Computed values

## AgPdO(PO4) (P-1)
r2SCAN results
ΔHf: -1.21 eV per atom